Q: What does PBEsol (partly with r2SCAN force constants) + T-matrix and Boltzmann transport give for Hf on Zn's site in ZnInGaO4 [R3m] (ordered model, charge +2, no free-carrier scattering, averaged over directions) (remark: the same calculation in r2SCAN missed its lab check on dopants that give free carriers; the defect's scattering is probably a little low; the real, disordered material conducts heat much less well)?
A: The κL at room temperature with 1 × 10¹⁷ defects/cm³ is 23.2 W/m·K, the lattice thermal conductivity at room temperature for a defect concentration of 1 × 10¹⁸ cm⁻³ is 23.1 W/m·K, the lattice thermal conductivity κl (300 K, 1e19 defects/cm³) is 22.4 W/m·K, the 300 K lattice thermal conductivity at a defect density of 1E20 cm-3 is 18.4 W/m·K and the phonon heat conductivity for 1 × 10²¹ defects per cubic centimeter at room temperature is 10.2 W/m·K.

Q: What does ωB97M-V//ωB97X-D3(BJ) give for the gas-phase ion-pair formation e⁻ + Rh(EtCp)(CO)2 → Rh(CO)2⁺ + EtCp⁻ + e⁻ (remark: not checked against measurements; a ground state's spin is unsure)?
A: The Eth (thermochemical, 0 K) is 9.72 eV.

Task: estimate the HSE06 (relaxed in HSE06) result for chlorine substituting for oxygen in amorphous indium zinc oxide with In:Zn = 1:1 (Fermi level at the conduction band minimum, against ½Cl2 and ½O2) (remark: a learned potential made the glass; not checked against measurements; the sites that gave a value needn't be typical; some sites trap no further electrons; some of its traps are shallow in r2SCAN, and may ionise in a larger cell).
Answer: standard deviation of the site-dependent formation energy for the charge state q = -1 0.82 eV

Q: What does DFT-r2SCAN give for wurtzite-type AlN with yttrium on 8.33% of the cation sites, segregated to every second (0001) plane (stress-free, Al44Y4N48 cell, uniform polarization reversal through the layered hexagonal structure) (remark: the same calculation in r2SCAN+rVV10 missed its lab check; real films switch at far lower fields)?
A: The forward intrinsic coercive field (maximum-slope estimate from the switching path) is 32.2 MV/cm and the intrinsic coercive field for backward switching, from the steepest slope of the energy path is 32.2 MV/cm.

Task: estimate the DFT-HSE06 result for wurtzite-structure AlN containing 12.5 at.% indium and 12.5 at.% gadolinium relative to total cations (stress-free, one quasi-random Al36In6Gd6N48 cell, single domain) (remark: the same calculation in r2SCAN+rVV10 missed its lab check).
Answer: d33 8.1 pm/V, d31 -3.6 pm/V, d15 -4.5 pm/V and substrate-clamped piezoelectric response d33,f along c 5.35 pm/V

Task: estimate the PBEsol at r2SCAN's lattice result for the copper–carbon complex (Cu_i–C_Si) in alpha-quartz SiO2 [P3221, No. 154] (charge +1, C2 symmetry, local vibrational mode: the highest of 4) (remark: its lab check passed, but had no case like this; the structure may be metastable in r2SCAN; may lie within the host's longitudinal optical band).
Answer: harmonic wavenumber ν̃ 1216 cm-1

Q: What does rev-vdW-DF2 give for *BHI → *BH + *I over Mo(110) (remark: this method missed its lab check; no saddle, as the path falls straight to the products)?
A: The top of the proposed energy profile, referenced to the adsorbed reactant is 0.00 eV.

Task: estimate the r2SCAN-D4//ωB97X-D3(BJ) result for gaseous MgCpH (name: (cyclopentadienyl)hydridomagnesium) (remark: not checked against measurements).
Answer: first vertical ionization energy 8.92 eV and adiabatic ionisation potential (AIP) 8.46 eV

Task: estimate the r2SCAN-D4//ωB97X-D3(BJ) result for dissociative electron attachment to gas-phase IF yielding F⁻ and I (remark: not checked against measurements).
Answer: Eth (thermochemical, 0 K) -0.60 eV

Task: estimate the r2SCAN ΔSCF on HSE06 geometries result for an O atom (bonded to 1 H at 0.97 Å, 2 Ga at 1.87 to 2.27 Å and 1 Zn at 2.17 Å; bonded to the added H; 5.0 Å into the amorphous InGaZnO4 from the interface) at interstitial H (charge +1; 5.0 Å into the amorphous InGaZnO4 from the interface) in a stack of atomistic model 2 of the all-amorphous SiO2-on-InGaZnO4 stack (remark: atoms' shifts narrowly missed their lab check; one small model of the interface; includes a wider rearrangement of the stack).
Answer: O 1s core-level shift relative to the same atom in the defect-free structure 1.71 eV

Q: What does ωB97M-V//PBE0-D3(BJ) give for the gas-phase reaction SnCl3(NHEt) → SnCl3 + NHEt (remark: not checked against measurements)?
A: The ΔH_diss(298 K) of the bond is 271.7 kJ/mol, the ΔrG (298 K, 1 bar) is 218 kJ/mol, the ΔrG (500 K, 1 bar) is 180 kJ/mol and the ΔrG (700 K, 1 bar) is 142 kJ/mol.

Q: What does optB88-vdW on rev-vdW-DF2 geometries give for an ordered monolayer of the phosphonic acid C6H6F9O3P (R-PO(OH)2 → RPO3H* + ½ H2, R = 1H,1H,2H,2H-perfluorohexyl) on bare W(110) surface (3.54 molecules per nm², 1 per cell) (remark: this kind of calculation missed its lab check; such changes were mostly too negative; noisy by about 0.05 eV)?
A: The work function shift ΔΦ on coating is -0.97 eV.

Q: What does rev-vdW-DF2 give for the S adatom on free-standing monolayer GeS (puckered) (remark: not checked against measurements)?
A: The binding energy of the free neutral atom to the sheet (positive if bound) is 2.82 eV.

Task: estimate the B2GP-PLYP-D3(BJ)//ωB97X-D3(BJ) result for gaseous Ti(OEt)4 (name: tetraethoxotitanium) (remark: not checked against measurements).
Answer: first vertical ionization energy 9.57 eV, adiabatic ionisation potential (AIP) 8.59 eV, EA_adiab 0.21 eV and vertical detachment energy (VDE) of the anion 0.98 eV

Q: What does LAK on r2SCAN geometries give for an O atom (bonded to 2 Ga and 2 Zn; 2.82 Å from the defect) at an O vacancy holding one H (charge +1; as H on metal; the missing O was bonded to 1 In and 2 Ga; nearest metals In at 1.9 Å, Ga at 2.4 Å, Ga at 2.7 Å, Zn at 3.2 Å and Zn at 3.3 Å) in non-crystalline In–Ga–Zn oxide with [In]:[Ga]:[Zn] = 2:1:1 (remark: such values missed their lab check; a learned potential made the glass; the sign means little, as η is near 1)?
A: The ¹⁷O NMR quadrupolar coupling parameter C_Q is -2.96 MHz.

Q: What does DD-PBE0 on HSE06 geometries give for copper substituting for hafnium (Cu_Hf) in monoclinic HfO2 (charge 0, spin 1/2, about C1 symmetry, nucleus: Hf with 7 O at 2.06 to 2.16 Å, 2.06 Å from the atom with the most spin) (remark: a lower, rearranged state exists)?
A: The Voronoi spin population of the atom is -0.017 electrons.